First-principles data

LAK on r²SCAN geometries run on amorphous In-Ga-Zn-O (In:Ga:Zn = 2:1:2), O atom (bonded to 3 In and 1 Zn; 2.89 Å from the defect) at an O vacancy holding two H (charge 0; as two H on metals; the missing O was bonded to 2 In and 2 Zn; nearest metals In at 2.2 Å, In at 2.2 Å, Zn at 2.6 Å, Zn at 3.1 Å and In at 3.7 Å) (remark: such values missed their lab check; a learned potential made the glass) finished: quadrupole coupling C_Q of ¹⁷O = -3.16 MHz
r²SCAN+rVV10 run on clean Si(001)-2×1, band of the Si-As stretch of AsH2 bonded to Si (mixed with the motion of the slab's own bonds; one mode per cell) at the reacting site after the step AsH3(g) → AsH2* + H* (at the two atoms of one dimer (bare Si and bare Ge)), 2.4 nm² cell (remark: the product may have lower forms; less sure, as it couples to atoms that were held) finished: harmonic wavenumber = 405 cm-1